crystal; symmetry; system; method; energy relative to the unstrained structure [meV per atom]; axial stress under uniaxial loading (tensile positive) [GPa]
In₅Bi₃; I4/mcm; -1.5% axial strain in the [110] direction; SevenNet-0 (machine-learned potential); 0.174; -0.123